MgCdZn2TeSe3 (Cm), +0.75% shear strain between [010] and [001] by DD-r2SCANH -> calculated band-gap energy 2.63 eV